Computed values

Calculations on K4Fe2O5(011) surface [P21/c, no. 14] (outermost layer O, subsurface K) with r2SCAN+U yield an outer atoms move out from slab middle (O) of -0.18 Å.
Calculations on Sr5CaTe6(131) surface [C2/m, no. 12] (outermost layer Sr5CaTe6, subsurface Sr5CaTe6) with r2SCAN+rVV10 yield an outer atoms move out from slab middle (Te) of 0.06 Å, an outer atoms move out from slab middle (Sr) of -0.07 Å and an outer atoms move out from slab middle (Ca) of -0.18 Å.
Calculations on pyrochlore Sc2Si2O7(110) surface [Fd-3m, no. 227] (outermost layer a half layer of ScSi, subsurface 2 O) with r2SCAN yield an outer atoms move out from slab middle (Sc) of -0.06 Å and an outer atoms move out from slab middle (Si) of -0.21 Å.
With r2SCAN+rVV10, we obtain for ScSbTe3(101) surface [Pnma, no. 62] (outermost layer Sb, subsurface a half layer of Te and Te) an outer atoms move out from slab middle (Sb) of -0.26 Å.
With r2SCAN+rVV10, we obtain for HgSnSe(110) surface [Cmme, no. 67] (outermost layer a half layer of SnSe, subsurface Hg) an outer atoms move out from slab middle (Sn) of -0.18 Å and an outer atoms move out from slab middle (Se) of -0.08 Å.
Calculations on K2BeF4(010) surface [Pnma, no. 62] (outermost layer F, subsurface K2BeF2) with r2SCAN yield an outer atoms move out from slab middle (F) of -0.10 Å.
With r2SCAN+rVV10, we obtain for BaSn2Sb2(0001) surface [R-3m, no. 166] (outermost layer Sn, subsurface Sb) an outer atoms move out from slab middle (Sn) of 0.02 Å.
Calculations on MnSiF6(10-14) surface [R-3, no. 148] (outermost layer F, subsurface F and MnSiF2) with r2SCAN+U yield an outer atoms move out from slab middle (F) of 0.00 Å.
Calculations on CdC10N2H8I2(021) surface [Cmmm, no. 65] (outermost layer 4 H, subsurface C4I) with r2SCAN+rVV10 yield an outer atoms move out from slab middle (H) of -0.32 Å.
Calculations on AgIrSbO6(10-10) surface [P-31c, no. 163] (outermost layer Sb (out of IrSb), subsurface a half layer of O, a half layer of O, Ir (out of IrSb) and Ag2O4) with r2SCAN yield an outer atoms move out from slab middle (Sb) of -0.12 Å.
Calculations on KPr(SO4)2(001) surface [P-1, no. 2] (outermost layer O, subsurface SO and O) with r2SCAN yield an outer atoms move out from slab middle (O) of -0.35 Å.
Calculations on a (001)-oriented surface of danburite (CaSi2B2O8) (outermost layer Si2O2, subsurface O) with r2SCAN yield an outer atoms move out from slab middle (O) of 0.36 Å and an outer atoms move out from slab middle (Si) of -0.90 Å.
With r2SCAN, we obtain for Gd2Cu2Cd(100) surface [P4/mbm, no. 127] (outermost layer Gd, subsurface Cu) an outer atoms move out from slab middle (Gd) of -0.12 Å.
With r2SCAN+rVV10, we obtain for La5YP6(10-1) surface [C2/m, no. 12] (outermost layer La5YP6, subsurface La5YP6) an outer atoms move out from slab middle (P) of -0.04 Å, an outer atoms move out from slab middle (La) of -0.05 Å and an outer atoms move out from slab middle (Y) of -0.23 Å.
With r2SCAN, we obtain for the (100) surface of YPdSi2 [Pnma] (ending in half a plane of Pd over Y) an outer atoms move out from slab middle (Pd) of -0.35 Å.
Calculations on Mg2TaN3(100) surface [C2/c, no. 15] (outermost layer MgN, subsurface TaN) with r2SCAN yield an outer atoms move out from slab middle (N) of -0.11 Å and an outer atoms move out from slab middle (Mg) of -0.30 Å.
Calculations on V5As3(110) surface [I4/mcm, no. 140] (outermost layer a half layer of As, subsurface 2 V) with r2SCAN yield an outer atoms move out from slab middle (As) of -0.10 Å.
With r2SCAN, we obtain for Sm2Zn6Ge3(10-10) surface [P-62m, no. 189] (outermost layer Ge, subsurface Sm) an outer atoms move out from slab middle (Ge) of 0.05 Å.
Calculations on Hf3Te2(001) surface [I4/mmm, no. 139] (outermost layer Te, subsurface Hf) with r2SCAN+rVV10 yield an outer atoms move out from slab middle (Te) of 0.00 Å.
With r2SCAN+rVV10, we obtain for AgC6F5(100) surface [Cmcm, no. 63] (outermost layer 2 F, subsurface 2 C) an outer atoms move out from slab middle (F) of 0.02 Å.
With r2SCAN, we obtain for HfBe(010) surface [Cmcm, no. 63] (outermost layer Hf, subsurface Be) an outer atoms move out from slab middle (Hf) of -0.14 Å.
Calculations on Ca5P8(10-1) surface [C2/m, no. 12] (outermost layer P, subsurface P and Ca5P4) with r2SCAN yield an outer atoms move out from slab middle (P) of -0.63 Å.
With r2SCAN+rVV10, we obtain for the (100) surface of C4H6ClCuN10 [P2/c] (ending in H over N) an outer atoms move out from slab middle (H) of 0.00 Å.
With r2SCAN+rVV10, we obtain for the (10-3) surface of CeYb3S6 [P21/m] (ending in S over 2 S) an outer atoms move out from slab middle (S) of -0.08 Å.
Calculations on SmCuSi(10-12) surface [P63/mmc, no. 194] (outermost layer CuSi, subsurface 2 Sm) with r2SCAN yield an outer atoms move out from slab middle (Cu) of -0.20 Å and an outer atoms move out from slab middle (Si) of -0.20 Å.
Calculations on Gd2Si2O7(010) surface [P21/c, no. 14] (outermost layer O (out of GdO), subsurface a half layer of O, a half layer of O, Si, O, Gd (out of GdO) and GdSiO) with r2SCAN yield an outer atoms move out from slab middle (O) of -1.46 Å.
Calculations on the (011) surface of NaGaBr4 [Pnma] (ending in Br over Br and Br) with r2SCAN+rVV10 yield an outer atoms move out from slab middle (Br) of -0.16 Å.
With r2SCAN, we obtain for LaRh2Si2N(103) surface [I4/mmm, no. 139] (outermost layer a half layer of N, subsurface Rh) an outer atoms move out from slab middle (N) of -0.68 Å.
Calculations on tetragonal Rb2TeI6(112) surface (outermost layer a half layer of I, subsurface a half layer of I and I) with r2SCAN+rVV10 yield an outer atoms move out from slab middle (I) of -0.14 Å.
With r2SCAN, we obtain for BaPd2Sb2(100) surface [P4/nmm, no. 129] (outermost layer BaPd2Sb2, subsurface BaPd2Sb2) an outer atoms move out from slab middle (Ba) of 0.01 Å and an outer atoms move out from slab middle (Sb) of 0.12 Å.
Calculations on YPtAs(10-10) surface [P63/mmc, no. 194] (outermost layer 0.5 Y (out of 2 Y), subsurface Pt (out of PtAs), As (out of PtAs), 1.5 Y (out of 2 Y) and PtAs) with r2SCAN yield an outer atoms move out from slab middle (Y) of -0.61 Å.
Calculations on Tm2(C2O4)3·6H2O(-121) surface [P-1, no. 2] (outermost layer TmC2O6H5, subsurface CO3H) with r2SCAN+rVV10 yield an outer atoms move out from slab middle (Tm) of -1.42 Å.